Simulation summary

With r²SCAN+rVV10, we obtain for the band of the bend of OH bonded to Ru and Si (one mode per cell) at the reacting site after the step O-H* + RuCp2 → O-Ru(C5H5)* + CpH on α-cristobalite SiO2(101) with 4.9 single silanols per nm² (1.6 nm² cell) (remark: the product may have lower forms) a fraction of the band's vibrational character from the assigned motion of 78 %. With r²SCAN+rVV10, we obtain for the band of the bend of CH bonded to two C and two Ta (the 2nd highest in wavenumber of 9 such; 2 modes per cell) at the reacting site after the step RuCp2 → Ru(C5H5)* + C5H5* on clean Ta(110) (supercell cross-section 1.2 nm²) (remark: the product may have lower forms) a fraction of the band's vibrational character from the assigned motion of 76 %. With r²SCAN+rVV10, we obtain for the band of the skeletal bend at CH bonded to two C and Ru (mixed with the bend of CH bonded to two C and Ru; skeletal bend at Ru bonded to five C and four W; the higher in wavenumber of 2 such; 2 modes per cell) at the reacting site after the step RuCp2 → Ru(C5H5)* + C5H5* on clean W(110) (supercell cross-section 1.1 nm²) (remark: the product may have lower forms) a fraction of the band's vibrational character from the assigned motion of 52 %. Calculations on the band of the symmetric Si-Cl stretch of Cl bonded to Si (mixed with the skeletal bend at Si bonded to Cl, two O and Si; one mode per cell) at the reacting site after the step O-H* + O-Si(SiCl3)Cl2* → (O)2Si(SiCl3)Cl* + HCl (earlier: Si2Cl6 binds at O-H and loses Cl as HCl; SiCl3 = trichlorosilyl) on a-InGaZnO4 surface at a coverage of 6.9 OH/nm² (supercell cross-section 1.2 nm²) with r²SCAN+rVV10 (remark: one small patch, and a learned potential made the glass; the product may have lower forms; less sure, as it couples to atoms that were held) yield a fraction of the band's vibrational character from the assigned motion of 45 %. With r²SCAN+rVV10, we obtain for the band of the bend of OH bonded to Al (mixed with the Al-O stretch of OH bonded to Al; 3 modes per cell) at the reacting site before the step O-H* + SiMe3(NMe2) → O-SiMe3* + HNMe2 on (OH + H)/AlN(10-10) at full coverage (one OH atop each surface Al, one H atop each surface N) (supercell cross-section 0.9 nm²) a fraction of the band's vibrational character from the assigned motion of 62 %. Calculations on the band of the rock of CH3 bonded to C (mixed with the twist of CH2 bonded to C and Rh; the 4th highest in wavenumber of 4 such; one mode per cell) at the reacting site after the step ZnEt2 → ZnEt* + Et* on clean Rh(111) (supercell cross-section 1.0 nm²) with r²SCAN+rVV10 (remark: the product may have lower forms) yield a fraction of the band's vibrational character from the assigned motion of 52 %. Calculations on the band of the wag of SiH2 bonded to C and Ge (mixed with the rock of CH3 bonded to Si; Si-C stretch of CH3 bonded to Si; one mode per cell) at the reacting site after the step SiH3CH3(g) → SiH2CH3* + H* (at the two atoms of one dimer (bare Si and bare Ge)) on bare Si(001) slab with the (2×1) reconstruction (supercell cross-section 2.4 nm²) with r²SCAN+rVV10 (remark: the product may have lower forms) yield a fraction of the band's vibrational character from the assigned motion of 43 %.